We ran EAM (force field) on trigonal ordered W$_{0.5}$Mo$_{0.5}$Al$_5$ (space group P312) (remark: without LO-TO splitting) and found that its maximum zone-center phonon frequency (no LO-TO splitting) is 280 cm⁻¹.
We ran GFN1-xTB (tight binding) on orthorhombic Ni$_2$CoSi$_6$ (space group Immm) (-1.5% isotropic strain within the (001) plane) and found that its average volume per atom is 14.2 A^3/atom.
We ran PET-OMat-S (machine-learned potential) on PtNiCu2Al4 (space group Pmmm) (-1% biaxial strain in the (001) plane) and found that its total energy per atom referenced to zero strain is 0.754 meV per atom and its average in-plane stress (σ$_{xx}$ + σ$_{yy}$)/2 (tensile > 0) is -0.884 GPa.
When rhombohedral Al$_3$Ga$_4$PAs$_6$ (space group R3m) is calculated with PBEsol, the cell length a is 3.988 angstrom, the cell parameter along the c axis is 68.35 angstrom, the ρ$_{calc}$ is 4.447 g/cc, the average nearest-neighbor distance is 2.433 angstrom, the smallest first-neighbour distance of phosphorus is 2.369 angstrom and the largest P–ligand distance in the first coordination shell is 2.416 angstrom.
We ran PET-OMat-S (machine-learned potential) on monoclinic Ni$_2$Mo$_2$W (space group C2/m) (uniaxial strain ε = -2% along [100]) and found that its average volume per atom is 13.8 A^3/atom.
When AuCuO4 (space group Amm2) (at 2 GPa) is calculated with vdW-DF-C09, the density of states within about 0.2 eV of the Fermi energy is 0.581 states/eV per atom.
When zinc-blende CdS (uniaxial strain ε = -1% along [111]) is calculated with AM05, the theoretical bandgap is 1.24 eV. Experiment gives unstrained CdS (cubic, F-43m) a band gap of 2.48 eV.
When a sheet of Bi$_3$Sb$_3$Se$_2$STe$_6$ (uniaxial strain of +1.5% in the sheet plane, transverse to the shortest primitive vector) is calculated with PBE, the average nearest-neighbor distance is 2.959 angstrom, the z$_{max}$ − z$_{min}$ of the atomic positions is 7.343 angstrom, the smallest first-neighbour distance of sulfur is 2.668 angstrom, the largest S–ligand distance in the first coordination shell is 2.750 angstrom and the transverse in-plane strain ε$_{trans}$ is -0.484 %.
We ran PBE+D3(BJ) on tetragonal ordered Cs$_{0.5}$Rb$_{0.5}$PbCl$_3$ (space group P4/mmm) and found that its m$_h$* (harmonic average over directions) is 0.184 m₀.
When hexagonal ordered Ta$_{0.5}$Nb$_{0.5}$N (space group P-6) (uniaxial strain ε = +2% along [0001]) is calculated with PET-OMAD-S (machine-learned potential), the total energy per atom referenced to zero strain is 7.036 meV per atom and the uniaxial stress σ (positive in tension) is 9.967 GPa.
We ran LDA on trigonal ordered Na$_{0.5}$Li$_{0.5}$AgTe (space group P-3m1) and found that its electron effective mass m* is 0.06 m₀.
We ran PBEsol on pre-perovskite TiPbO$_3$ (space group I4/m) (+2% isotropic strain within the (110) plane) and found that its m$_h$* (harmonic average over directions) is 1.097 m₀, its total energy per atom referenced to zero strain is 5.691 meV per atom and its average in-plane stress (σ$_{xx}$ + σ$_{yy}$)/2 (tensile > 0) is 3.280 GPa.
We ran PET-OMat-S (machine-learned potential) on orthorhombic ordered TlGaSe$_{0.5}$Te$_{1.5}$ (space group Fmm2) (+2% isotropic strain within the (100) plane) and found that its average volume per atom is 32.5 A^3/atom.
When sudburyite (PdSb) (space group P6$_3$/mmc) (under 2 GPa) is calculated with PBE, the density of states within about 0.2 eV of the Fermi energy is 0.462 states/eV per atom and the average v$_F$ is 7.914 10⁵ m/s.
When SnSiO4 (space group F-43m) is calculated with PBE+U, the theoretical bandgap is 2.79 eV.
When TiVSi4 (space group Amm2) is calculated with PBEsol (remark: doubtful: it includes the strain energy of another functional's geometry), the ΔE$_f$ is -0.52 eV atom⁻¹.